Crystal; Space group; Theory; Result
Cs6Cr2O7; P21/c; r2SCAN+U; "mean Cs Bader volume 34.3 Å^3; mean Cr Bader volume 8.4 Å^3; mean O Bader volume 17.9 Å^3"
Ni7SbP2; No. 139; r2SCAN meta-GGA; "mean Ni Bader volume 11.0 Å^3; mean Sb Bader volume 16.7 Å^3; mean P Bader volume 13.1 Å^3"
BaIn4Se7; No. 31; r2SCAN+rVV10; "mean Ba Bader volume 31.6 Å^3; mean In Bader volume 20.1 Å^3; mean Se Bader volume 34.9 Å^3"
MAB phase Mo2AlB2; Cmmm; r2SCAN meta-GGA; "mean Mo Bader volume 15.4 Å^3; mean Al Bader volume 6.8 Å^3; mean B Bader volume 8.9 Å^3"
MnRh8Pt2; No. 12; r2SCAN meta-GGA; "mean Mn Bader volume 9.8 Å^3; mean Rh Bader volume 14.1 Å^3; mean Pt Bader volume 15.7 Å^3"
Mg2Ni3Ge; No. 194; r2SCAN meta-GGA; "mean Mg Bader volume 5.7 Å^3; mean Ni Bader volume 16.9 Å^3; mean Ge Bader volume 18.2 Å^3"
C11H14N4O9; No. 4; r2SCAN+rVV10; "mean C Bader volume 8.6 Å^3; mean H Bader volume 5.0 Å^3; mean O Bader volume 15.8 Å^3; mean N Bader volume 8.3 Å^3"
VMoPt6; C2/m; r2SCAN meta-GGA; "mean V Bader volume 9.3 Å^3; mean Mo Bader volume 12.1 Å^3; mean Pt Bader volume 16.4 Å^3"
Cs6Si2OS6; No. 14; r2SCAN+rVV10; "mean Cs Bader volume 37.8 Å^3; mean Si Bader volume 4.9 Å^3; mean O Bader volume 16.7 Å^3; mean S Bader volume 36.9 Å^3"
YRhSb; No. 62; r2SCAN meta-GGA; "mean Y Bader volume 15.6 Å^3; mean Rh Bader volume 23.0 Å^3; mean Sb Bader volume 25.0 Å^3"
MgMn(SeO4)2; I-4m2; r2SCAN+U; "mean Mg Bader volume 5.1 Å^3; mean Mn Bader volume 9.4 Å^3; mean Se Bader volume 7.9 Å^3; mean O Bader volume 13.9 Å^3"
Ra3SrSn2O6; No. 164; r2SCAN meta-GGA; "mean Ra Bader volume 29.3 Å^3; mean Sr Bader volume 15.2 Å^3; mean Sn Bader volume 26.3 Å^3; mean O Bader volume 16.3 Å^3"
Ag2HgSeBr2; No. 36; r2SCAN+rVV10; "mean Ag Bader volume 22.0 Å^3; mean Hg Bader volume 24.3 Å^3; mean Se Bader volume 28.3 Å^3; mean Br Bader volume 31.2 Å^3"
C13H19NO2; No. 2; r2SCAN+rVV10; "mean C Bader volume 8.2 Å^3; mean H Bader volume 6.3 Å^3; mean O Bader volume 17.4 Å^3; mean N Bader volume 13.9 Å^3"
CaGeO2(OH)2; No. 9; r2SCAN meta-GGA; "mean Ca Bader volume 11.9 Å^3; mean Ge Bader volume 7.9 Å^3; mean O Bader volume 15.3 Å^3; mean H Bader volume 1.4 Å^3"
Sn6SbSe3S2; No. 12; r2SCAN+rVV10; "mean Sn Bader volume 23.4 Å^3; mean Sb Bader volume 32.3 Å^3; mean Se Bader volume 29.3 Å^3; mean S Bader volume 26.9 Å^3"
YMg16Al12; No. 160; r2SCAN meta-GGA; "mean Y Bader volume 18.1 Å^3; mean Mg Bader volume 8.5 Å^3; mean Al Bader volume 35.4 Å^3"
K2Cu3Zn(PO4)3F; No. 11; r2SCAN+U; "mean K Bader volume 19.1 Å^3; mean Cu Bader volume 10.0 Å^3; mean Zn Bader volume 10.6 Å^3; mean P Bader volume 2.8 Å^3; mean O Bader volume 14.8 Å^3; mean F Bader volume 12.1 Å^3"
K2TbYTe4; No. 10; r2SCAN+rVV10; "mean K Bader volume 22.2 Å^3; mean Tb Bader volume 18.4 Å^3; mean Y Bader volume 16.6 Å^3; mean Te Bader volume 50.1 Å^3"
Rb3LaU2S6; No. 12; r2SCAN+rVV10; "mean Rb Bader volume 28.0 Å^3; mean La Bader volume 21.7 Å^3; mean U Bader volume 22.0 Å^3; mean S Bader volume 33.5 Å^3"
Zn2NiF6; No. 12; r2SCAN+U; "mean Zn Bader volume 8.9 Å^3; mean Ni Bader volume 10.1 Å^3; mean F Bader volume 13.4 Å^3"
ZrTi2Co2; No. 36; r2SCAN meta-GGA; "mean Zr Bader volume 15.4 Å^3; mean Ti Bader volume 11.2 Å^3; mean Co Bader volume 20.1 Å^3"
ordered PoSe1.5S0.5; No. 12; r2SCAN+rVV10; "mean Po Bader volume 22.9 Å^3; mean Se Bader volume 32.6 Å^3; mean S Bader volume 30.6 Å^3"
EuBi3O4Cl3; No. 107; r2SCAN+rVV10; "mean Eu Bader volume 17.0 Å^3; mean Bi Bader volume 19.4 Å^3; mean O Bader volume 12.5 Å^3; mean Cl Bader volume 26.4 Å^3"
Fr2NiPo2; No. 71; r2SCAN+rVV10; "mean Fr Bader volume 44.0 Å^3; mean Ni Bader volume 20.0 Å^3; mean Po Bader volume 46.6 Å^3"
NpPu4O10; No. 87; r2SCAN+U; "mean Np Bader volume 15.5 Å^3; mean Pu Bader volume 15.3 Å^3; mean O Bader volume 12.2 Å^3"
Sc4SbSe2; Cmcm; r2SCAN meta-GGA; "mean Sc Bader volume 14.0 Å^3; mean Sb Bader volume 40.8 Å^3; mean Se Bader volume 29.6 Å^3"
C20H10La2O18; No. 2; r2SCAN+rVV10; "mean La Bader volume 17.7 Å^3; mean H Bader volume 3.5 Å^3; mean C Bader volume 8.0 Å^3; mean O Bader volume 15.9 Å^3"
SrHf4Se8; R-3m; r2SCAN+rVV10; "mean Sr Bader volume 19.5 Å^3; mean Hf Bader volume 13.5 Å^3; mean Se Bader volume 34.4 Å^3"
Fr2Te2Se3; No. 12; r2SCAN+rVV10; "mean Fr Bader volume 43.9 Å^3; mean Te Bader volume 35.4 Å^3; mean Se Bader volume 35.1 Å^3"
Zr6PdC4; No. 63; r2SCAN meta-GGA; "mean Zr Bader volume 13.4 Å^3; mean Pd Bader volume 26.5 Å^3; mean C Bader volume 15.1 Å^3"
Na5H7Se4O18; No. 2; r2SCAN meta-GGA; "mean Na Bader volume 8.7 Å^3; mean H Bader volume 1.6 Å^3; mean Se Bader volume 8.3 Å^3; mean O Bader volume 17.3 Å^3"